Computed values

Formula	Symmetry	System	Theory	Remark	Result
cubic Al8SbAs7	F-43m, cubic	aluminum-site magnesium (Mg_Al), ordered alloy, 16e site, first shell of 3 As and 1 Sb atoms, mean neighbour distance 2.49 Å	DFT-r2SCAN	-	Bader charge of the Mg atom in charge state -1 1.59 e
cubic Zn4SeS3	P-43m, cubic	magnesium interstitial (Mg_i), chemically ordered alloy	DFT-r2SCAN	the guest may have taken a host atom's site	Bader charge of the Mg atom in charge state 0 1.66 e